{"formula": "ZrTiNi2Si2", "sg": "Amm2", "xc": "PBEsol", "density of states N(E) averaged over approximately E_F ± 0.4 eV [states/eV per atom]": 0.701}
{"formula": "Pt2YCa(110)", "sg": "Fm-3m, no. 225", "case": "12.1 Å thin film", "xc": "r2SCAN+SOC", "remark": "doubtful", "density of states N(E) averaged over approximately E_F ± 0.2 eV [states/eV per atom]": 0.498}